DFT results

1. ZnGa2S4 (P-42m), (101) surface: r²SCAN (remark: may be polar) surface energy 0.75 J/m²
2. triclinic V4O7(011) slab (No. 2): r²SCAN surface energy 1.12 J/m²
3. ullmannite-type IrBiSe(100) slab: r²SCAN surface energy 0.97 J/m²
4. AgSnON (Pmc21), (021) surface: r²SCAN (remark: may be polar) surface energy 0.88 J/m²
5. trigonal AlFe2Dy(01-11) slab (No. 164): r²SCAN surface energy 1.61 J/m²
6. monoclinic Bi2Pd3Sr(201) slab (No. 12): r²SCAN+rVV10 (remark: perhaps lowered by a distortion) surface energy 0.83 J/m²
7. tetragonal Sn2ZnHgSb4(101) slab (No. 82): r²SCAN+rVV10 surface energy 0.57 J/m²
8. tetragonal Y2SiTe(100) slab (No. 141): r²SCAN+rVV10 surface energy 0.73 J/m²